| Crystal | Symmetry | Case | Functional | Result |
|---|---|---|---|---|
| Ti$_3$Ta$_3$C$_2$N$_4$ | #156 | same cell size and shape as Ti$_3$V$_3$C$_2$N$_4$ | WC | density of states within about 0.4 eV of the Fermi level 0.329 states/eV per atom |
| La$_3$Bi$_6$SbAs$_2$ | #12 | - | PBEsol | density of states within about 0.4 eV of the Fermi level 0.546 states/eV per atom; highest zone-centre vibration of the computed cell 137.3 cm⁻¹; energy of mixing from LaBi2Sb and LaBi2As in the P4/mmm structure 2.209 meV/atom |
| Ga7AlTe8 | P3m1 | on the lattice of Ga7AlSe8 | rVV10 | density of states within about 0.4 eV of the Fermi level 0.061 states/eV per atom |
| Mn$_2$Au$_3$Cu | #123 | - | BEEF-vdW | density of states within about 0.4 eV of the Fermi level 0.508 states/eV per atom; largest spin moment on one atom 3.984 μB |